First-principles data

| Compound | Symmetry | System | Functional | Remark | Result |
|---|---|---|---|---|---|
| Sr-Tl compound Sr3Tl | P4/mmm, tetragonal | - | HSE12s | doubtful | density of states within about 0.2 eV of the Fermi energy 0.620 states/eV per atom |
| Mo-Ag compound MoAg4 | I4/m, tetragonal | at the lattice parameters of MoPd4 | DFT (r2SCAN) | - | density of states within about 0.2 eV of the Fermi energy 0.932 states/eV per atom |
| hafnium palladium silicide Hf2PdSi2 | C2/m, monoclinic | - | SOGGA11 | - | density of states within about 0.2 eV of the Fermi energy 0.413 states/eV per atom |
| Mo-Fe-Pt compound MoFe2Pt3 | P4/mmm, tetragonal | -2.4% (001) biaxial strain, out-of-plane dimension fixed | OFR2 | - | density of states within about 0.2 eV of the Fermi energy 0.643 states/eV per atom; spin polarisation near the Fermi level -6.36 %; largest single-site spin moment (m_max) 2.876 μB |
| RhCo6Pt | P4/mmm | -4.5% biaxial strain in the (100) plane | DFT (PBEsol) | - | density of states within about 0.2 eV of the Fermi energy 1.209 states/eV per atom; spin polarisation near the Fermi level -46.18 %; largest single-site spin moment (m_max) 1.733 μB; average in-plane normal stress (+ tensile, − compressive) -17.86 GPa |
| Mn-Co-Pb compound Mn2CoPb3 | Cmmm, orthorhombic | - | DFT (r2SCAN) | - | density of states within about 0.2 eV of the Fermi energy 0.484 states/eV per atom; spin polarisation near the Fermi level -11.46 %; largest single-site spin moment (m_max) 3.858 μB |
| hafnium chromium carbide HfCr2C2 | R-3m, rhombohedral | at the lattice parameters of HfW2C2 | DFT (PBEsol) | - | density of states within about 0.2 eV of the Fermi energy 0.915 states/eV per atom; spin polarisation near the Fermi level 44.15 %; largest single-site spin moment (m_max) 1.240 μB |
| CoRh2Se4 | C2/m | +3.6% shear strain between [001] and [010] | BEEF-vdW | - | density of states within about 0.2 eV of the Fermi energy 0.661 states/eV per atom; spin polarisation near the Fermi level -17.80 %; largest single-site spin moment (m_max) 0.666 μB |